{"compound": "aq. reaction producing CH₃COOH + GeH₂(SiH₃)(OSiH₃) from CH₃C(O)OOH + GeH₂(SiH₃)₂", "system": "1 M in pure H2O, no dissociation, no explicit solvent waters", "method": "ωB97M-V/SMD//B3LYP-D4", "remark": "checked against only a few measurements", "reaction free energy at 25 °C [kJ/mol]": -421.8, "ΔE_elec of reaction [kJ/mol]": -427.6}
{"compound": "reaction Si(NH₂)₃(N(SiH₃)₂) + H₂O = Si(OH)(NH₂)₃ + SiH₃(NHSiH₃) (aqueous, as written)", "system": "1 M in pure H2O, no dissociation, no explicit solvent waters", "method": "DLPNO-CCSD(T)/CBS//B3LYP-D4 plus ωB97M-V/SMD solvation", "remark": "checked against only a few measurements", "reaction free energy at 25 °C [kJ/mol]": -39.8}
{"compound": "aqueous reaction H2O2 + H16O2Si10 (SMILES O[Si]1(O)[SiH]2[SiH2][SiH]3[SiH2][SiH]([SiH2]2)[SiH2][SiH]1[SiH2]3) → H2O + H16O3Si10 (SMILES O[Si]1(O)O[SiH]2[SiH2][SiH]3[SiH2][SiH]([SiH2]2)[SiH2][SiH]1[SiH2]3)", "system": "1 M in pure H2O, no dissociation, no explicit solvent waters", "method": "ωB97M-V/SMD//B3LYP-D4", "remark": "checked against only a few measurements", "reaction free energy at 25 °C [kJ/mol]": -515.2, "ΔE_elec of reaction [kJ/mol]": -531.0}
{"compound": "reaction B(NH₂)₂(NHB(OH)₂) + H₂O = B(NH₂)₃ + B(OH)₃ (aqueous, as written)", "system": "1 M in pure H2O, no dissociation, no explicit solvent waters", "method": "ωB97M-V/C-PCM//B3LYP-D4", "remark": "checked against only a few measurements", "reaction free energy at 25 °C [kJ/mol]": -40.1}
{"compound": "the aqueous reaction HF + SiF2(OH)(OSiF3) → SiF4 + SiF2(OH)2", "system": "undissociated molecules at 1 mol/L in pure water, no explicit solvent", "method": "r²SCAN-D4/SMD//B3LYP-D4", "remark": "checked against only a few measurements; the continuum hydrates HF too weakly", "reaction free energy at 25 °C [kJ/mol]": -25.5}
{"compound": "the aqueous reaction H3PO4 + SiH2(OH)(OSiH3) → P(O)(OH)2(OSiH2OH) + SiH3(OH)", "system": "undissociated molecules at 1 mol/L in pure water, no explicit solvent", "method": "ωB97M-V/C-PCM//B3LYP-D4", "remark": "checked against only a few measurements", "reaction free energy at 25 °C [kJ/mol]": 11.9}
{"compound": "aq. reaction producing H₂O + GeH₃(OH) from H₂O₂ + GeH₄", "system": "1 M in pure H2O, no dissociation, no explicit solvent waters", "method": "ωB97M-V/C-PCM//B3LYP-D4", "remark": "checked against only a few measurements", "reaction free energy at 25 °C [kJ/mol]": -348.2}
{"compound": "reaction in water with HCl and Sn(OH)₂(CH₃)(OSn(OH)₃) as reactants and Sn(OH)₃(CH₃) and SnCl(OH)₃ as products", "system": "1 M in pure H2O, no dissociation, no explicit solvent waters", "method": "PBE0-D3(BJ)/SMD//B3LYP-D4", "remark": "checked against only a few measurements", "reaction free energy at 25 °C [kJ/mol]": -64.1}